Calculated properties

## TcP₃ (Pnma), p-type conduction
HSE06+SOC results
max. power factor/τ (Seebeck magnitude ≥ 100 μV/K, T = 300 K): 7.0 ×10¹⁰ W/(m K² s)

## AgAsS (Pnma), p-type conduction
r2SCAN+SOC results
remark: The undoped crystal's own electrons and holes change the coefficient by 10 μV/K or more up to 10¹⁸ per cm³ at 300 K, up to 10¹⁹ at 600 K and up to 10²⁰ at 900 K, and the second set's often at heavier doping and lower temperature too. Those values, of which some even have their sign reversed, hang on the gap, and on giving electrons and holes the same relaxation time. r2SCAN usually makes a gap too narrow. HSE06 gives these bands a gap of 0.60 eV
(S²σ/τ)_max at T = 300 K: 6.8 ×10¹⁰ W/(m K² s)
(S²σ/τ)_max at T = 600 K: 20 ×10¹⁰ W/(m K² s)
(S²σ/τ)_max at T = 900 K: 35 ×10¹⁰ W/(m K² s)

## anti-Ruddlesden–Popper Ba4As2O (I4/mmm), electrons
r2SCAN+SOC results
remark: The undoped crystal's own electrons and holes change the coefficient by 10 μV/K or more up to 10¹⁸ per cm³ at 900 K, and the second set's often at heavier doping and lower temperature too. Those values hang on the gap, and on giving electrons and holes the same relaxation time. r2SCAN usually makes a gap too narrow. HSE06 gives these bands a gap of 1.13 eV
(S²σ/τ)_max at T = 900 K: 17 ×10¹⁰ W/(m K² s)

## V₂O₃(SeO₄)₂ (C2/c), p-type conduction
r2SCAN+SOC results
(S²σ/τ)_max at T = 900 K: 16 ×10¹⁰ W/(m K² s)

## LaSb5O12 (R-3m), holes
HSE06+SOC results
(S²σ/τ)_max at T = 300 K: 20 ×10¹⁰ W/(m K² s)
(S²σ/τ)_max at T = 600 K: 36 ×10¹⁰ W/(m K² s)
(S²σ/τ)_max at T = 900 K: 42 ×10¹⁰ W/(m K² s)

## GeAsSe (C2/m), p-type conduction
HSE06+SOC results
(S²σ/τ)_max at T = 300 K: 11 ×10¹⁰ W/(m K² s)
(S²σ/τ)_max at T = 600 K: 28 ×10¹⁰ W/(m K² s)
(S²σ/τ)_max at T = 900 K: 44 ×10¹⁰ W/(m K² s)

## TaVO₅ (P2₁/c), p-type conduction
hybrid DFT (HSE06) results
(S²σ/τ)_max at T = 600 K: 19 ×10¹⁰ W/(m K² s)
(S²σ/τ)_max at T = 900 K: 21 ×10¹⁰ W/(m K² s)

## Na₅Hf₂F₁₃ (C2/m), conduction electrons
HSE06+SOC results
max. power factor/τ (Seebeck magnitude ≥ 100 μV/K, T = 300 K): 4.2 ×10¹⁰ W/(m K² s)